DFT results

Q: What does PBE give for ZrGeO4 (zirconium orthogermanate) in I41/a, no. 88?
A: The shear modulus (Hill average) is 84.11 GPa, the Young's modulus (Hill average) is 221.6 GPa, the elastic constant C11 is 380.5 GPa, the elastic constant C12 is 161.2 GPa and the elastic constant C13 is 123.1 GPa.

Q: What does PET-OMat-S (machine-learned potential) give for ordered Cd0.2Mg0.8S0.2Se0.8 in Imm2, no. 44?
A: The shear modulus (Hill average) is 15.86 GPa, the Young's modulus (Hill average) is 42.72 GPa, the Poisson's ratio (Hill average) is 0.347, the longitudinal speed of sound in a polycrystal is 4.421 km/s, the transverse speed of sound in a polycrystal is 2.141 km/s and the elastic Debye temperature is 239.5 K.

Task: estimate the PET-OMat-S (machine-learned potential) result for cubic perovskite PbMoO3 in Pm-3m, no. 221.
Answer: shear modulus (Hill average) 42.21 GPa, Young's modulus (Hill average) 116.1 GPa, elastic constant C11 197.9 GPa, elastic constant C12 133.7 GPa, elastic constant C44 50.69 GPa and Poisson's ratio (Hill average) 0.375

Q: What does PET-MAD-S 1.6+D3(BJ) (machine-learned potential) give for ordered MgCl1.5Br0.5 in P3m1, no. 156?
A: The shear modulus (Hill average) is 16.00 GPa, the Young's modulus (Hill average) is 39.49 GPa, the elastic constant C11 is 76.30 GPa, the elastic constant C12 is 18.33 GPa, the elastic constant C13 is 6.99 GPa and the elastic constant C33 is 30.68 GPa.

Q: What does MEAM (force field) give for intermetallic Co5Pd3 in P-6m2, no. 187?
A: The shear modulus (Hill average) is 74.81 GPa, the Young's modulus (Hill average) is 200.4 GPa, the elastic constant C11 is 325.9 GPa, the elastic constant C12 is 165.2 GPa, the elastic constant C13 is 138.9 GPa and the elastic constant C33 is 332.3 GPa.

Q: What does PET-OMat-S (machine-learned potential) give for the indium gallium gold antimonide InGa2AuSb4 in Pmm2, no. 25?
A: The shear modulus (Hill average) is 12.58 GPa, the Young's modulus (Hill average) is 34.38 GPa, the Poisson's ratio (Hill average) is 0.366, the longitudinal speed of sound in a polycrystal is 3.106 km/s, the transverse speed of sound in a polycrystal is 1.427 km/s and the elastic Debye temperature is 151.5 K.

Task: estimate the WC result for ordered Ba0.5Sr0.5PbO3 in Fm-3m, no. 225 (remark: doubtful).
Answer: shear modulus (Hill average) 61.49 GPa, Young's modulus (Hill average) 155.8 GPa, elastic constant C11 234.6 GPa, elastic constant C12 49.56 GPa, elastic constant C44 46.51 GPa and Poisson's ratio (Hill average) 0.267

Q: What does MACE-MPA-0 (machine-learned potential) give for the ruthenium cobalt nickel silicide RuCoNiSi6 in Imm2, no. 44?
A: The shear modulus (Hill average) is 31.42 GPa and the Young's modulus (Hill average) is 88.80 GPa.

Task: estimate the PET-OMat-S (machine-learned potential) result for the chromium iron oxide CrFeO3 in R32, no. 155.
Answer: shear modulus (Hill average) 93.79 GPa, Young's modulus (Hill average) 242.2 GPa, elastic constant C11 324.2 GPa, elastic constant C12 142.8 GPa, elastic constant C13 130.0 GPa and elastic constant C33 288.9 GPa

Q: What does PET-OMat-S (machine-learned potential) give for the potassium gadolinium iridium selenide KGdIr2Se6 in P4/mmm, no. 123?
A: The shear modulus (Hill average) is 18.27 GPa, the Young's modulus (Hill average) is 50.91 GPa, the elastic constant C11 is 106.0 GPa, the elastic constant C12 is 56.77 GPa, the elastic constant C13 is 64.24 GPa and the elastic constant C33 is 140.9 GPa.

Q: What does PET-MAD-S 1.6 (machine-learned potential) give for α-tungstia in P4/nmm, no. 129?
A: The shear modulus (Hill average) is 85.63 GPa, the Young's modulus (Hill average) is 215.0 GPa, the elastic constant C11 is 308.7 GPa, the elastic constant C12 is 168.6 GPa, the elastic constant C13 is 82.66 GPa and the elastic constant C33 is 156.9 GPa.

Task: estimate the PET-OMat-S (machine-learned potential) result for BaSe (barium monoselenide) in Fm-3m, no. 225 (using the BaTe cell parameters).
Answer: shear modulus (Hill average) 13.19 GPa, Young's modulus (Hill average) 29.98 GPa, elastic constant C11 26.83 GPa, elastic constant C12 7.19 GPa, elastic constant C44 16.08 GPa and Poisson's ratio (Hill average) 0.136

Task: estimate the rev-vdW-DF2 result for rhombohedral tungsten(IV) sulfide.
Answer: shear modulus (Hill average) 42.31 GPa, Young's modulus (Hill average) 102.5 GPa, elastic constant C11 244.4 GPa, elastic constant C12 54.64 GPa and elastic constant C13 13.82 GPa
In the lab, WS2 (P63/mmc) shows a Young's modulus of 302.4 GPa (monolayer).

Q: What does LDA give for layered hexagonal scandium(III) nitride?
A: The shear modulus (Hill average) is 73.38 GPa, the Young's modulus (Hill average) is 194.2 GPa and the Poisson's ratio (Hill average) is 0.323.

Q: What does PBE+D3 give for Se (elemental selenium) in P3121, no. 152?
A: The shear modulus (Hill average) is 13.82 GPa, the Young's modulus (Hill average) is 33.54 GPa, the elastic constant C11 is 23.25 GPa, the elastic constant C12 is 6.46 GPa and the elastic constant C13 is 18.14 GPa.
Experimentally, Se (P3121) has a shear modulus of 9 GPa, a Young's modulus of 23.4 GPa (hexagonal, isotropic average from single-crystal elastic constants, ultrasonics), a C11 of 18.7 GPa (hexagonal, single crystal, 300 K), a C12 of 7.1 GPa (hexagonal, single crystal, 300 K) and a C13 of 25.2 GPa (trigonal, single crystal, 298 K).

Q: What does SevenNet-l3i5 (machine-learned potential) give for Ga4P3N in P-43m?
A: The shear modulus (Hill average) is 31.64 GPa, the Young's modulus (Hill average) is 84.53 GPa, the elastic constant C11 is 112.6 GPa, the elastic constant C12 is 72.20 GPa, the elastic constant C44 is 42.76 GPa and the Poisson's ratio (Hill average) is 0.336.